First-principles data

Within DFT-HSE06, Cd2GaLiSSe3 (P1, #1) is found to have an energy relative to the Cm order with 67% unlike pairs of 22.54 meV/atom.
Ca2CdO3 (P-3m1, #164) was studied in MACE-MPA-0 (machine-learned potential), where its volume equals 13.9 Å³ per atom.
Bi3S4 (R-3m, #166) was studied in rVV10, where its volume equals 27.1 Å³ per atom.
At2Ca (P-3m1, #164) was studied in r²SCAN+D3(BJ), where its volume equals 43.6 Å³ per atom.
Within DFT-HSE06, Al3CoTi4 (Cm, #8) (+0.5% biaxial strain in the (001) plane) is found to have a volume of 15.4 Å³ per atom.
Co3Fe3Ni5Pd (Pmm2, #25) was studied in DFT-r2SCAN, where its density of states within about 0.4 eV of the Fermi level equals 0.605 states/eV per atom, its spin polarisation near the Fermi level equals -55.51 % and its largest spin moment on one atom equals 3.106 μB.
Pt10TaTi (C2/m, #12) was studied in SevenNet-l3i5 (machine-learned potential), where its energy of formation equals -0.62 eV per atom.
Within HSE06+D3, Br2I6NbTa (C2, #5) (+0.75% uniaxial strain along [010]) is found to have a lattice constant a of 13.40 Å, a lattice constant b of 7.578 Å, a lattice constant c of 9.446 Å, a density of 5.471 g/cm³, a mean distance to the nearest neighbour of 2.673 Å and a shortest distance from I to its first shell of neighbours of 2.677 Å.
Fe2GeV (I4/mmm, #139) was studied in PET-OMat-S (machine-learned potential), where its energy of formation equals -0.25 eV per atom.
Within SCAN+rVV10, GeSe2Sn (C2, #5) is found to have an energy relative to the C2/m order of -8.153 meV/atom.
NbSe6Sn3Te2 (P3m1, #156) was studied in optPBE-vdW, where its energy of formation equals -0.23 eV per atom.
MoNbPtS6 (P3m1, #156) was studied in r²SCAN+rVV10, where its energy of formation equals -0.81 eV per atom.
Ni (Pm-3n, #223) was studied in DFT-r2SCAN, where its theoretical band gap equals 0.00 eV. Measurements on Ni (Fm-3m) find a band gap of 0 eV (a metal, no gap).
Within DFT-PBEsol, Mo2Nb3Ta2 (R-3m, #166) (on the lattice of Nb3Ru2Mo2) is found to have an elastic constant C33 of 376.1 GPa, an elastic constant C44 of 102.5 GPa, a Poisson's ratio (Hill average) of 0.373, a longitudinal speed of sound in a polycrystal of 5.569 km/s, a transverse speed of sound in a polycrystal of 2.502 km/s and an elastic Debye temperature of 336.4 K.
Al3As6BGa2 (Cm, #8) (+2.4% biaxial strain in the (010) plane, other dimensions held) was studied in DFT-r2SCAN, where its mean electron mass equals 0.15 electron masses.
Within PET-MAD-S 1.6 (machine-learned potential), AgCd6Sn (P4/mmm) is found to have a bulk modulus of 57 GPa.